Calculated properties

| Formula | Symmetry | System | Method | Remark | Result |
|---|---|---|---|---|---|
| ferroelectric lithium tantalate | - | substitutional Ce on the Li site (Ce_Li) | DD-RSH-CAM | not checked against measurements | emission width at 300 K (hole capture at charge +2) 0.72 eV |
| A-lanthanum oxide | - | substitutional N on the O site (N_O), net spin 2 μB at charge +3 and 1 μB at charge +2 | DD-r2SCAN | one charge is never the lowest (negative U); such values missed their lab check | relaxation energy (charge +3, from the geometry of charge +2) 1.38 eV; Huang Rhys factor (charge +3, from the geometry of charge +2) 50; effective phonon energy (charge +3, along the +3/+2 configuration coordinate) 24 meV; relaxation energy (charge +2, from the geometry of charge +3) 1.35 eV; Huang Rhys factor (charge +2, from the geometry of charge +3) 53; effective phonon energy (charge +2, along the +3/+2 configuration coordinate) 21 meV |
| Ba-doped antipolar orthorhombic Pbca Hf0.5Zr0.5O2 with 3.12% Ba on the cation sites and 1.56% charge-compensating O vacancies on the O sites | - | clamped to the polar phase's (111) plane at -3% biaxial strain, in its own lowest orientation, one quasi-random Zr16Hf15BaO63 cell | r2SCAN meta-GGA | not checked against measurements | shortest edge of the pseudocubic cell 4.985 Å; middle edge of the pseudocubic cell 5.068 Å; longest edge of the pseudocubic cell 5.214 Å |
| amorphous In-Ga oxide (In:Ga = 1:1) | - | In atom (neighbours O at 2.13, 2.15, 2.18 and 2.31 Å; H at 1.78 Å; nearest metal Ga at 3.18 Å; 1.78 Å from the defect) at an O vacancy holding one H (charge -1; as H on metal; the missing O was bonded to 2 In and 2 Ga; nearest metals Ga at 2.3 Å, In at 2.3 Å, Ga at 2.5 Å, In at 2.7 Å and Ga at 2.8 Å) | HSE06 on r2SCAN geometries | such values missed their lab check, which had only other elements; a learned potential made the glass; it may ionize in a larger cell; metals trap two of the electrons, and in HSE06 such forms are almost never as stable as charge +1 | quadrupole coupling C_Q of ¹¹⁵In -281 MHz; field-gradient asymmetry η 0.66 |
| BN | F-43m | C on B's site next to interstitial H, charge -1, spin 1/2, about Cs symmetry, nucleus: B with 4 N at 1.49 to 1.59 Å, 2.38 Å from the atom with the most spin | HSE06 hybrid DFT | this charge is never the stable one; in a test radical the isotropic part was over 25% off the all-electron value | principal ¹¹B hyperfine value (smallest in size) 2.76 MHz; principal ¹¹B hyperfine value (middle in size) 4.21 MHz; principal ¹¹B hyperfine value (largest in size) 9.20 MHz; core-polarization part of the isotropic ¹¹B hyperfine coupling 1.15 MHz |
| Ga3AlP4 | P-43m | substitutional Ru on the Al site (Ru_Al), an ordered alloy | DD-RSH-CAM | - | distance from the Ru atom to its nearest neighbour, P (charge +1) 2.26 Å; displacement of the Ru atom from the lattice site (charge +1) 0.01 Å; distance from the Ru atom to its nearest neighbour, P (charge 0) 2.27 Å; displacement of the Ru atom from the lattice site (charge 0) 0.12 Å; distance from the Ru atom to its nearest neighbour, P (charge -1) 2.30 Å; displacement of the Ru atom from the lattice site (charge -1) 0.00 Å |
| InGaZnO4 in a low-density amorphous state at 4.75 g/cm³ | - | O atom (neighbours Ga at 1.83 Å (which has 4 O), Zn at 1.90 Å (3 O), In at 2.10 Å (5 O); 2.88 Å from the defect) at an O vacancy (charge +2; the missing O was bonded to 2 Ga and 1 Zn; nearest metals Ga at 2.5 Å, Ga at 2.9 Å, Zn at 3.0 Å, Ga at 3.6 Å and In at 3.8 Å), 1 eV broadening, energy scale calibrated to ZnO's measured peak | r2SCAN with a full core hole | not checked against measurements; a learned potential made the glass | peak cross-section of the O K-edge absorption (1st of 3 peaks) 1.36 Mb; peak cross-section of the O K-edge absorption (2nd of 3 peaks) 0.60 Mb; peak cross-section of the O K-edge absorption (3rd of 3 peaks) 0.43 Mb |
| aq. reaction producing Si(OH)3(OSiH2CH3) + H2O from Si(OH)3(SiH2CH3) + H2O2 | - | undissociated molecules at 1 mol/L in pure water, no explicit solvent | DLPNO-CCSD(T)/CBS//B3LYP-D4 plus ωB97M-V/SMD solvation | checked against only a few measurements | Gibbs energy of reaction at 25 °C -569.9 kJ/mol |